[r²SCAN] Ba₃Pd₄As₄ (space group No. 47): wavelength of the dip in R(λ) = 610 nm, R at the reflectance dip = 34 %